ε-molybdenum trioxide, Bi incorporated on the Mo sublattice (Bi_Mo), dopant: Bi, 25% / DFT (LDA) / calculated gap between the highest occupied and lowest unoccupied levels 0.000 eV
Ba2LaRuO6 (space group P-1), Ge substituting for O (site 2 of 3), 1 in 18 / DFT-HSE06 (remark: not the ground state) / calculated gap between the highest occupied and lowest unoccupied levels 1.238 eV / cell spin magnetic moment 7 μB / largest on-site spin moment 1.837 μB
Ga5AlPSb5 (space group P1), neutral Al-on-Sb antisite (site 3 of 5), 24-atom cell / rVV10 / calculated gap between the highest occupied and lowest unoccupied levels 0.000 eV
NaNiF3 (space group Cmcm), neutral F vacancy (site 1 of 2), 30-atom cell / HSEsol (remark: not the ground state) / calculated gap between the highest occupied and lowest unoccupied levels 1.817 eV / cell spin magnetic moment 11 μB / largest on-site spin moment 1.780 μB
lead titanate (space group C2/c, monoclinic), P incorporated on the O sublattice (P_O) (site 2 of 3), 1 out of 24 / DFT-HSE06 / calculated gap between the highest occupied and lowest unoccupied levels 1.430 eV / cell spin magnetic moment 1 μB / largest on-site spin moment 0.447 μB
hafnium pentatelluride (space group Cmcm, orthorhombic) / DFT-HSE06 / calculated gap between the highest occupied and lowest unoccupied levels 0.000 eV
W3MoS2Se4Te2 (space group P3m1), Br substituting for Se (site 3 of 4), 1 in 12 / HSE06+D3(BJ) / calculated gap between the highest occupied and lowest unoccupied levels 0.000 eV / largest on-site spin moment 0.270 μB
Pb2AgLiCl6 (space group R3, rhombohedral), neutral Cl vacancy (V_Cl) (site 1 of 2), cell size N_atoms = 40 / r²SCAN0 / calculated gap between the highest occupied and lowest unoccupied levels 2.128 eV / cell spin magnetic moment 1 μB / largest on-site spin moment 0.196 μB
stannite-type SnHgCu2Te4, Au incorporated on the Sn sublattice (Au_Sn), 1 out of 4 / DFT-HSE06 / calculated gap between the highest occupied and lowest unoccupied levels 0.000 eV
Pt3Sn2SSe9 (space group P3m1, trigonal), neutral Se on the Pt site (Se_Pt) (site 1 of 3), cell size N_atoms = 45 / HSE06+D3(BJ) / calculated gap between the highest occupied and lowest unoccupied levels 0.170 eV
HgCd2Se3 (space group R3, rhombohedral), Zn incorporated on the Cd sublattice (Zn_Cd) (site 2 of 2), 1 out of 8 / DFT-PBEsol / calculated gap between the highest occupied and lowest unoccupied levels 0.000 eV
Cu2ScYTe4 (space group P2/m, monoclinic), Ti incorporated on the Y sublattice (Ti_Y), 1 out of 4 / DFT-PBEsol (remark: doubtful: the moment doesn't fit the electron count, so bands are partly filled on this k-mesh) / calculated gap between the highest occupied and lowest unoccupied levels 0.000 eV